First-principles data

Crystal; Symmetry; Case; Method; Mean atomic volume [Å³/atom]
Pt2Ni3Si4; P3m1; -; PBEsol; 13.8
Sr2PdPtAu2Al4; Amm2; -; r2SCAN; 20.8
Ni6RhCo; P4/mmm; -; PBEsol; 10.9
Zr2CoSb; P21/m; -; HSE06; 19.6
Hf3Si3N8; C2; ε_biax = +1% in the (001) plane; PET-OMAD-S+D3(BJ) (machine-learned potential); 11.5
Pb4Zr3TiO12; P4/mmm; at 2 gigapascals; PET-OMAD-S (machine-learned potential); 13.5
LaIr2Zn2; I4/mmm; -; HISS; 18.6
BaSrRhH5; Imm2; -1.2% uniaxial strain along [100]; r2SCAN; 14.9
LiRhS2; R-3m; -; PBEsol; 15.4
TaMo; Fd-3m; -; PBEsol; 16.3
Li8Si; I4/mmm; -; PET-OMAD-S (machine-learned potential); 17.2
Mn5Pt; P-62m; -; HSE06; 11.0